{"formula": "InGaPAs", "sg": "Cm", "case": "-0.75% uniaxial strain along [010]", "xc": "GGA-PBEsol", "energy relative to the unstrained cell [meV/atom]": 0.442, "uniaxial stress, positive in tension [GPa]": -0.739}
{"formula": "Co2ZrSi2", "sg": "I4/mmm", "case": "under biaxial strain of -3% in the (001) plane", "xc": "PET-OMAD-S (machine-learned potential)", "energy relative to the unstrained cell [meV/atom]": 26.33, "mean in-plane stress, positive in tension [GPa]": -11.22}
{"formula": "Pt3Ag", "sg": "Cmmm", "case": "-1.5% uniaxial strain along [001]", "xc": "EAM (force field)", "energy relative to the unstrained cell [meV/atom]": 2.265, "uniaxial stress, positive in tension [GPa]": -3.267}
{"formula": "Ag3Sb", "sg": "P-6m2", "case": "under biaxial strain of -1% in the (0001) plane", "xc": "AM05", "energy relative to the unstrained cell [meV/atom]": 1.689, "mean in-plane stress, positive in tension [GPa]": -1.554}
{"formula": "ZrSiS", "sg": "P4/nmm", "case": "+1.2% biaxial strain in the (001) plane", "xc": "GGA-PBE", "energy relative to the unstrained cell [meV/atom]": 4.170, "mean in-plane stress, positive in tension [GPa]": 3.236}
{"formula": "ordered Hf0.25Zr0.5Ti0.25O2", "sg": "P-42m", "case": "uniaxial ε_[001] = +1.5%, ε⊥ = 0", "xc": "SevenNet-l3i5 (machine-learned potential)", "energy relative to the unstrained cell [meV/atom]": 2.769, "uniaxial stress, positive in tension [GPa]": 5.190}
{"formula": "Ti2Ta2Co5Ni", "sg": "P4mm", "case": "+1% strain applied along the [001] axis", "xc": "PET-OMat-S (machine-learned potential)", "energy relative to the unstrained cell [meV/atom]": 0.752, "uniaxial stress, positive in tension [GPa]": 1.829}
{"formula": "Fe2CoPd", "sg": "P4/mmm", "case": "+4.5% shear strain between [100] and [001]", "xc": "EAM (force field)", "energy relative to the unstrained cell [meV/atom]": 6.597, "shear stress [GPa]": 3.777}
{"formula": "TiMoAl6", "sg": "P4/mmm", "case": "-1% strain applied along the [001] axis", "xc": "MACE-MPA-0 (machine-learned potential)", "energy relative to the unstrained cell [meV/atom]": 1.247, "uniaxial stress, positive in tension [GPa]": -2.666}
{"formula": "alpha-LiAlO2", "sg": "R-3m", "case": "uniaxial ε_[0001] = -1.5%, ε⊥ = 0", "xc": "r²SCAN", "energy relative to the unstrained cell [meV/atom]": 1.563, "uniaxial stress, positive in tension [GPa]": -4.230}
{"formula": "Pt3Ni3Ge2Si", "sg": "Pm", "case": "under biaxial strain of -3% in the (001) plane", "xc": "PET-OMat-S (machine-learned potential)", "energy relative to the unstrained cell [meV/atom]": 14.65, "mean in-plane stress, positive in tension [GPa]": -6.026}
{"formula": "Li4NbO4", "sg": "I4/m", "case": "uniaxial ε_[100] = +3%, ε⊥ = 0", "xc": "GGA-PBEsol", "energy relative to the unstrained cell [meV/atom]": 2.931, "uniaxial stress, positive in tension [GPa]": 3.502}